{"compound": "BaBeSiO4", "space_group": "Cm", "method": "DFT-HSE06", "theoretical band gap [eV]": 6.32}
{"compound": "lithium niobite (NbLiO2)", "system": "gap: own, wavelength: 589, thickness: 500", "method": "r²SCAN with independent particles and r²SCANh's gap, at 589 nm", "refractive index at 589 nm, if that lies below the direct gap": 3.127, "birefringence at 589 nm, if that lies below the direct gap": 1.360}